Simulation summary

Crystal, Symmetry, System, Method, Result, observed
Sc2ZnO4, R3m, 4 GPa, r2SCAN+D3(BJ), calculated smallest valence-to-conduction band gap at the same k-point 3.681 eV, -
Rb2PdS2, Immm, +0.5% uniaxial strain along [100], PBE0+SOC, calculated smallest valence-to-conduction band gap at the same k-point 3.537 eV, -
In4AlSb3As2, Imm2, on the lattice of Ga4AlSb3As2, LAK, calculated smallest valence-to-conduction band gap at the same k-point 1.383 eV, -
SrIn2SnO6, R3, -, DFT-LDA, calculated smallest valence-to-conduction band gap at the same k-point 1.604 eV, -
RaMgPH, P3m1, -, HSE06 hybrid DFT, calculated smallest valence-to-conduction band gap at the same k-point 3.026 eV, -
Zn3Al2S5Se, R3, -, WC, calculated smallest valence-to-conduction band gap at the same k-point 2.252 eV, -
NaCaAt3, P63/mmc, 3 GPa, RS-DDH, calculated smallest valence-to-conduction band gap at the same k-point 2.844 eV, -
In2O3, Pbcn, -3% biaxial strain in the (010) plane, PBE0-1/3, calculated smallest valence-to-conduction band gap at the same k-point 4.260 eV; ΔE vs. the undeformed cell 23.43 meV/atom; ⟨σ∥⟩ (tension positive) -10.72 GPa, unstrained In2O3 (Ia-3): band gap = 2.61 eV
RbKBr2F2, Cmcm, -, HSE06 hybrid DFT, calculated smallest valence-to-conduction band gap at the same k-point 3.485 eV, -
ZnPbF6, R-3, uniaxially strained by +3% along [1-100], HSE06 hybrid DFT, calculated smallest valence-to-conduction band gap at the same k-point 4.113 eV; ΔE vs. the undeformed cell 1.102 meV/atom; axial stress under uniaxial loading (tensile positive) 0.785 GPa, -
MgIn2GeN4, Pm, -, r2SCAN0, calculated smallest valence-to-conduction band gap at the same k-point 2.317 eV, -
LaVO4 (lanthanum vanadate), I41/a, 1.5 GPa, HSE06 hybrid DFT, calculated smallest valence-to-conduction band gap at the same k-point 4.820 eV, -